First-principles data

[r2SCAN meta-GGA] barium strontium germanide (Ba2Sr3Ge4) (space group P2_1/c, #14): magnetic moment = 0.18 μ_B/atom
[r²SCAN+rVV10] C6H9N5O4 (space group P-1, #2): electron effective mass m_n* (density of states) = 6.4 m₀, N_C (300 K) = 4e+20 cm^-3, gap to the next-higher conduction band = 0.18 eV, valence-band hole effective mass = 4.2 m₀, valence band DOS mass = 11 m₀, hole effective density of states (Nv) at 300 K = 9.7e+20 cm^-3
[r2SCAN meta-GGA] CaAuZn2Al (space group Imm2): reflectance at a wavelength of 450 nm = 55 %, reflectance at a wavelength of 550 nm = 74 %, reflectance at a wavelength of 633 nm = 74 %, reflectance at a wavelength of 650 nm = 73 %
[r2SCAN meta-GGA] lithium gallium aluminum oxide (Li3GaAl2O6) (space group C2/m, #12): volume = 8.3 A^3/atom
[r²SCAN+rVV10] AsP (space group C2/m, #12): absorption cross section per unit volume of a small sphere in water from 400 to 700 nm = 3.5 μm²/μm³, absorption cross section per unit volume of a small sphere in water from 700 to 1350 nm = 0.15 μm²/μm³
[r2SCAN meta-GGA] Sc2MgRh4Zn (space group R-3m): average interband contribution to Im(ε) in the 800–2500 nm range = 31
[r²SCAN+rVV10] rubidium potassium lead chloride (RbK2PbCl5) (space group Immm, #71): ΔE_hull = 99 meV/atom, energy of cohesion = 3.30 eV atom⁻¹, D_calc = 2.91 g/cm3, E_form (SOC) = -1.896 eV atom⁻¹
[r2SCAN meta-GGA] MnPt6Sn (space group P4/mmm): PDOS(E_F) of manganese 3d orbitals per eV per atom of Mn = 0.24, PDOS(E_F) of platinum 5d orbitals per eV per atom of Pt = 0.78, PDOS(E_F) of tin 5s orbitals per eV per atom of Sn = 0.13, PDOS(E_F) of tin 5p orbitals per eV per atom of Sn = 0.14